DFT results

When zinc-blende Al₀.₆₇Sc₀.₃₃N doped with 18.8% Mg on the cation sublattice and compensated by 6.25% vacancies on the N sublattice (zero external stress, random alloy modelled by one Al₂₃Sc₁₆Mg₉N₄₅ SQS) is calculated with r²SCAN+rVV10, the cell volume normalized per cation site is 24.74 Å^3.
When an isolated Mo adatom on Co(0001) whose top layer contains Sn at a fraction of 1/4 is calculated with r²SCAN+rVV10 (remark: not checked against measurements; the adatom is metastable, as it's lower once it enters or rearranges the surface; the program warned about an electronic state; the added element's arrangement is assumed), the activation barrier for atomic exchange between the adatom and the surface layer is 1.444 eV.
When wurtzite AlN with Li on 8.33% of the cation sites and Hf on 16.7% of the cation sites (stress-free, one quasi-random Al36Hf8Li4N48 cell) is calculated with GGA-PBEsol (remark: the same calculation in r2SCAN+rVV10 missed its lab check), the ε∞,⊥ is 5.20 and the high-frequency dielectric constant parallel to the c axis is 5.49.
When pseudomorphic W on Ta(100) is calculated with rev-vdW-DF2 (remark: the same calculation in r2SCAN+rVV10 missed its lab check on wetting), the formation energy per atom of monolayer 1 relative to the unstrained bulk metal (negative = wetting) is 0.62 eV, the energy change per atom on transferring metal from its unstrained bulk to monolayer 2 is 0.10 eV, the energy change per atom on transferring metal from its unstrained bulk to monolayer 3 is 0.23 eV, the change in surface energy on adding the first monolayer, relative to the bulk metal is 0.92 J/m^2, the binding energy per atom of the first monolayer relative to free atoms (positive = bound) is 8.11 eV and the first-monolayer subsurface energy relative to the surface overlayer, per atom (negative if burial is favoured) is -0.71 eV.